NaAsTe2 (space group C2/c) | r²SCAN | net spin moment 0.0 μB per atom
Br2 Cd1 (space group P3̄m1, #164) | r²SCAN+rVV10 | net spin moment 0.0 μB per atom
Cs2 Li1 S4 V1 (space group Fddd, #70) | r²SCAN | net spin moment 0.0 μB per atom
CaPtSi (space group P213) | r²SCAN+rVV10 | net spin moment 0.0 μB per atom
Cu2 Ge1 S4 Sr1 (space group P3₂21, #154) | HSE | net spin moment 0.0 μB per atom
Rh1 Sc1 Te1 (space group F4̄3m, #216) | r²SCAN+rVV10 | net spin moment 0.0 μB per atom
Na4Mg5Se5Cl4 (space group I4/mmm) | r²SCAN | net spin moment 0.0 μB per atom
C3 Th1 (space group C2/m, #12) | r²SCAN | net spin moment 0.0 μB per atom
Ni1 P3 Si2 (space group Imm2, #44) | r²SCAN | net spin moment 0.0 μB per atom
Te2 Zr5 (space group I4/mmm, #139) | rev-vdW-DF2 | net spin moment 0.0 μB per atom
H1 Nb4 Te2 (space group P4̄m2, #115) | r²SCAN+rVV10 | net spin moment 0.0 μB per atom
Ba2CuPtF2 (space group R3m) | r²SCAN | net spin moment 0.0 μB per atom
TlAlO2 (space group Pna21) | r²SCAN | net spin moment 0.0 μB per atom
Ti2CoOs (space group Fm-3m) | r²SCAN | net spin moment 0.2 μB per atom
TcRh3 (space group R-3m) | r²SCAN | net spin moment 0.0 μB per atom
Ba2 O8 Si2 Zr1 (space group P3̄, #147) | r²SCAN | net spin moment 0.0 μB per atom
Co3 P5 Si1 (space group Pmn2₁, #31) | r²SCAN (remark: the magnetic order is undecided) | net spin moment 0.0 μB per atom
Al1 H6 Sc1 (space group R3̄, #148) | r²SCAN | net spin moment 0.0 μB per atom
Al3 Ca2 Zn1 (space group R3̄m, #166) | r²SCAN | net spin moment 0.0 μB per atom
Cu2 I1 Te1 (space group P4mm, #99) | r²SCAN+rVV10 | net spin moment 0.0 μB per atom
Br2 In1 Tl1 (space group Pmma, #51) | optB86b-vdW | net spin moment 0.0 μB per atom
ordered K₃.₅Li₁.₅Au (space group Amm2, #38) | r²SCAN | net spin moment 0.0 μB per atom
ordered Ba₀.₅Sr₀.₅AuSi (space group P6̄m2, #187) | r²SCAN | net spin moment 0.0 μB per atom
K1 Nb1 O5 Ta1 (space group Amm2, #38) | r²SCAN+rVV10 | net spin moment 0.0 μB per atom
Ag1 In1 Mg1 Te3 (space group Cm, #8) | r²SCAN+rVV10 | net spin moment 0.0 μB per atom
H3 Ni2 Ta2 (space group Cm, #8) | r²SCAN | net spin moment 0.0 μB per atom
ThNI (space group P4/nmm) | HSE | net spin moment 0.0 μB per atom
S1 Si1 Ti1 (space group P4/nmm, #129) | r²SCAN | net spin moment 0.0 μB per atom
gamma′-GaSe (space group R3̄m, #166) | optB88-vdW | net spin moment 0.0 μB per atom
Hf1 Na1 Te3 Zr1 (space group R3m, #160) | GGA-PBEsol | net spin moment 0.0 μB per atom
Ba4OI3Cl3 (space group P63mc) | r²SCAN+rVV10 | net spin moment 0.0 μB per atom
H6 I2 N2 Zn1 (space group Fmm2, #42) | HSE06+D3 | net spin moment 0.0 μB per atom